- non-crystalline InGaZnO₄ formed by cooling at 270 kelvin per picosecond, Ga atom (bonded to 6 O; 3.53 Å from the defect) at an O vacancy holding one H (charge -1; as H on metal; the missing O was bonded to 2 In and 2 Zn; nearest metals Zn at 1.7 Å, Zn at 1.9 Å, In at 2.7 Å, In at 2.7 Å and Ga at 3.2 Å): r2SCAN meta-GGA (remark: not checked against measurements; a learned potential made the glass; metals trap two of the electrons, and in HSE06 such forms are almost never as stable as charge +1; includes a lasting rearrangement of the glass; without the cell's charged background, about 0.2 eV higher per unit of positive charge; with the core hole its sign may differ) Ga 1s binding energy shift without final-state effects, relative to the Ga average in the defect-free film -0.37 eV, Ga 1s binding energy shift in the initial-state approximation, relative to the same atom without the defect 0.15 eV